Calculated properties

We ran ωB97M-V//ωB97X-D3(BJ) on loss of SH from gas-phase Hf(SH)$_{4}$⁺ to form Hf(SH)$_{3}$⁺ (remark: not checked against measurements) and found that its dissociation energy D_0 is 1.88 eV.
We ran ωB97M-V//ωB97X-D3(BJ) on the ZrCl$_{4}$⁻ + PH$_{3}$ dissociation channel of gas-phase ZrCl$_{4}$(PH$_{3}$)⁻ (remark: not checked against measurements) and found that its dissociation energy D_0 is 0.30 eV.
We ran ωB97M-V//ωB97X-D3(BJ) on GeO(OH)$_{2}$⁺ → OH⁺ + GeO(OH) (gas phase) (remark: not checked against measurements) and found that its dissociation energy D_0 is 6.63 eV.
We ran ωB97M-V//ωB97X-D3(BJ) on the gas-phase dissociation iPrNH2⁺ → (CH3)2CNH2 + H⁺ (parent molecule: isopropylamine) (remark: not checked against measurements) and found that its dissociation energy D_0 is 8.63 eV.
When the gas-phase dissociation disilazane⁺ → SiH3NH + SiH3⁺ is calculated with ωB97M-V//ωB97X-D3(BJ) (remark: not checked against measurements), the dissociation energy D_0 is 3.38 eV.
We ran ωB97M-V//ωB97X-D3(BJ) on the gas-phase dissociation COCl2⁻ → ClCO⁻ (as loosely held pieces) + Cl (remark: not checked against measurements) and found that its dissociation energy D_0 is 1.05 eV.
When the gas-phase fragmentation [MoH$_{2}$Cl$_{3}$]⁺ (rearranged structure) → H⁺ + MoHCl$_{3}$ is calculated with ωB97M-V//ωB97X-D3(BJ) (remark: not checked against measurements), the dissociation energy D_0 is 6.88 eV.
When Cl⁺ elimination from HfOCl⁺ in vacuum to yield HfO is calculated with ωB97M-V//ωB97X-D3(BJ) (remark: not checked against measurements), the dissociation energy D_0 is 9.53 eV.
We ran ωB97M-V//ωB97X-D3(BJ) on the gas-phase dissociation SiH(NEt2)⁺ → SiH⁺ + NEt2 (remark: not checked against measurements) and found that its dissociation energy D_0 is 3.92 eV.
We ran ωB97M-V//ωB97X-D3(BJ) on the gas-phase dissociation AlH(OH2)⁻ (in loosely held pieces) → Al(OH2)⁻ (rearranged) + H (remark: not checked against measurements) and found that its dissociation energy D_0 is 0.44 eV.
We ran ωB97M-V//ωB97X-D3(BJ) on the gas-phase dissociation AlMe(OH2)⁻ (in loosely held pieces) → Al(OH2)⁻ (rearranged) + CH3 (remark: not checked against measurements; more diffuse functions might bind the anion more; the ion is at best metastable; a dipole-bound anion wouldn't show in this basis) and found that its dissociation energy D_0 is 0.16 eV.
When the gas-phase dissociation RhCp(C2Me2)⁻ → Rh(C2Me2)⁻ + Cp (C2Me2: 2-butyne) is calculated with ωB97M-V//ωB97X-D3(BJ) (remark: not checked against measurements), the dissociation energy D_0 is 4.07 eV.
We ran ωB97M-V//ωB97X-D3(BJ) on the gas-phase dissociation CH2FO⁺ (rearranged) → HCHO⁺ + F (parent molecule: fluoromethoxy radical) (remark: not checked against measurements) and found that its dissociation energy D_0 is 5.46 eV.
We ran ωB97M-V//ωB97X-D3(BJ) on the gas-phase dissociation AlCpMe2⁺ → AlCpMe + CH3⁺ (remark: not checked against measurements) and found that its dissociation energy D_0 is 5.14 eV.
We ran ωB97M-V//ωB97X-D3(BJ) on the gas-phase dissociation InH2Ph⁺ → InH2⁺ + Ph (remark: not checked against measurements) and found that its dissociation energy D_0 is 1.33 eV.
When the gas-phase dissociation Ge(vinyl)⁻ → Ge⁻ + C2H3 is calculated with ωB97M-V//ωB97X-D3(BJ) (remark: not checked against measurements), the dissociation energy D_0 is 2.83 eV.
We ran ωB97M-V//ωB97X-D3(BJ) on the dissociation of H$_{2}$CS⁻ into HCS⁻ and H in the gas phase (remark: not checked against measurements) and found that its dissociation energy D_0 is 3.54 eV.
When the gas-phase fragmentation of precursor ion [AlH(OH$_{2}$)]⁻ (a loose complex) to product ion [AlH]⁻ by neutral loss of H$_{2}$O is calculated with ωB97M-V//ωB97X-D3(BJ) (remark: not checked against measurements), the dissociation energy D_0 is 0.39 eV.
When the gas-phase dissociation BCl3(OH2)⁺ → BCl3⁺ + H2O is calculated with ωB97M-V//ωB97X-D3(BJ) (remark: not checked against measurements), the dissociation energy D_0 is 1.43 eV.
We ran ωB97M-V//ωB97X-D3(BJ) on the dissociation of GaHBr⁻ into GaBr and H⁻ in the gas phase (remark: not checked against measurements) and found that its dissociation energy D_0 is 2.27 eV.
We ran ωB97M-V//ωB97X-D3(BJ) on ScCl⁺ → Cl⁺ + Sc (gas phase) (remark: not checked against measurements) and found that its dissociation energy D_0 is 11.04 eV.
We ran ωB97M-V//ωB97X-D3(BJ) on the gas-phase dissociation BCl2(PH3)⁻ → BCl2⁻ + PH3 (remark: not checked against measurements) and found that its dissociation energy D_0 is 0.38 eV.
When the CF⁻ + CH dissociation channel of gas-phase C$_{2}$HF⁻ (parent molecule: fluoroacetylene) is calculated with ωB97M-V//ωB97X-D3(BJ) (remark: not checked against measurements; the ion is at best metastable), the dissociation energy D_0 is 6.73 eV.
When the gas-phase dissociation Ga(acac)⁺ → Ga + acac⁺ (rearranged) (acac: acetylacetonato) is calculated with ωB97M-V//ωB97X-D3(BJ) (remark: not checked against measurements), the dissociation energy D_0 is 4.58 eV.
When the gas-phase dissociation RuMe(CO)⁻ → RuMe⁻ + CO is calculated with ωB97M-V//ωB97X-D3(BJ) (remark: not checked against measurements; a ground state's spin is unsure; spin-contaminated), the dissociation energy D_0 is 2.27 eV.
We ran ωB97M-V//ωB97X-D3(BJ) on the gas-phase dissociation SiMe2(CF3)⁺ → SiMe(CF3)⁺ + CH3 (remark: not checked against measurements) and found that its dissociation energy D_0 is 4.36 eV.
We ran ωB97M-V//ωB97X-D3(BJ) on the gas-phase dissociation iPr⁺ → CH3CH + CH3⁺ (parent molecule: isopropyl radical) (remark: not checked against measurements; a ground state's spin is unsure) and found that its dissociation energy D_0 is 6.72 eV.
We ran ωB97M-V//ωB97X-D3(BJ) on the gas-phase dissociation Zn(iPr)⁺ → Zn + iPr⁺ (remark: not checked against measurements) and found that its dissociation energy D_0 is 0.74 eV.
When the gas-phase dissociation GaH3(NHMe2)⁻ (in loosely held pieces) → GaH2(NHMe2) + H⁻ is calculated with ωB97M-V//ωB97X-D3(BJ) (remark: not checked against measurements; the ion is at best metastable; a dipole-bound anion wouldn't show in this basis), the dissociation energy D_0 is 2.32 eV.
We ran ωB97M-V//ωB97X-D3(BJ) on the gas-phase dissociation ZnEt(OSiH3)⁻ → ZnEt + SiH3O⁻ (remark: not checked against measurements) and found that its dissociation energy D_0 is 1.55 eV.
When the gas-phase dissociation NtBu⁻ → tBu⁻ + N (parent molecule: tert-butylnitrene) is calculated with ωB97M-V//ωB97X-D3(BJ) (remark: not checked against measurements), the dissociation energy D_0 is 3.53 eV.
When the gas-phase dissociation SiCp⁺ → Si + Cp⁺ is calculated with ωB97M-V//ωB97X-D3(BJ) (remark: not checked against measurements), the dissociation energy D_0 is 6.62 eV.